VCo2Si3 in R3m, (11-20) face, 3.7 Å thick | HISS (remark: doubtful: it includes the strain energy of another functional's geometry) | γ_surf 2.30 J/m2
KAg2PSe4 in I-42m, (100) face, 3.4 Å thick | MS0 (remark: doubtful: it includes the strain energy of another functional's geometry) | γ_surf 0.15 J/m2
SnSi3CGe3 in Amm2, (010) face, 12.3 Å thick | r²SCAN (remark: doubtful: it includes the strain energy of another functional's geometry) | γ_surf 0.46 J/m2
Pt4Au in I4/m, (100) face, 9.4 Å thick | PET-OMAD-S (machine-learned potential) | γ_surf 1.87 J/m2
VCr in Fd-3m, (111) face, 13.3 Å thick | HSE (remark: doubtful: it includes the strain energy of another functional's geometry) | γ_surf 3.36 J/m2
MgY2Se3 in I4/mmm, (001) face, 8.6 Å thick | HSE (remark: doubtful: it includes the strain energy of another functional's geometry) | γ_surf 0.84 J/m2
ScRhPtIn in I-4m2, (100) face, 12.8 Å thick | r²SCAN | γ_surf 1.57 J/m2
ThNiAl in P-62m, (10-10) face, 18.0 Å thick | HSE (remark: doubtful: it includes the strain energy of another functional's geometry) | γ_surf 1.59 J/m2
RhCo2Ni in P3m1, (11-20) face, 6.4 Å thick | HSE (remark: doubtful: it includes the strain energy of another functional's geometry) | γ_surf 1.84 J/m2
CrBO4 in I-4, (100) surface, 4.6 Å film | r²SCAN | γ_surf 0.60 J/m2
B5P2AsSb2 in C2, (100) face, 15.3 Å thick | SCAN (remark: doubtful: it includes the strain energy of another functional's geometry) | γ_surf 1.95 J/m2
Rb3NiO2 in P42/mnm, (100) face, 9.3 Å thick | SevenNet-0 (machine-learned potential) | γ_surf 0.19 J/m2
La4BBrCl4 in C2/m, (100) face, 8.6 Å thick | GGA-PBEsol | γ_surf 0.12 J/m2
Zr2Pt2GaBi in I-42d, (110) surface, 8.9 Å film | MS0 (remark: doubtful: it includes the strain energy of another functional's geometry) | γ_surf 1.71 J/m2
Zr2AgAl2 in P4/mbm, (100) face, 13.2 Å thick | HISS (remark: doubtful: it includes the strain energy of another functional's geometry) | γ_surf 1.99 J/m2
Ni2Si (dinickel silicide) in P4/nmm, (100) face, 11.9 Å thick | HSE03 (remark: doubtful: it includes the strain energy of another functional's geometry) | γ_surf 1.95 J/m2
NiVO4 in C2/m, (001) face, 18.0 Å thick | GGA-PBEsol (remark: doubtful) | γ_surf 0.48 J/m2
MoRu3Ni2 in Amm2, (010) face, 8.0 Å thick | r²SCAN (remark: doubtful: it includes the strain energy of another functional's geometry) | γ_surf 2.92 J/m2
Na2CdTiO4 in I-4, (100) face, 5.1 Å thick | r²SCAN+D3(BJ)-ATM | γ_surf 0.88 J/m2
LaAuZn2Ge in I4mm, (100) face, 8.5 Å thick | r²SCAN+SOC | γ_surf 1.19 J/m2
Ag4In in R-3m, (0001) surface, 11.7 Å film | PET-OMat-S (machine-learned potential) | γ_surf 0.74 J/m2
VCrMnGe in F-43m, (110) face, 8.1 Å thick | r²SCAN (remark: doubtful) | γ_surf 1.71 J/m2
LaCo2As2 in I4/mmm, (101) surface, 11.2 Å film | WC (remark: doubtful: it includes the strain energy of another functional's geometry) | γ_surf 1.29 J/m2
YCoRuGe2 in I-4m2, (100) face, 8.1 Å thick | rev-vdW-DF2 (remark: doubtful: it includes the strain energy of another functional's geometry) | γ_surf 2.02 J/m2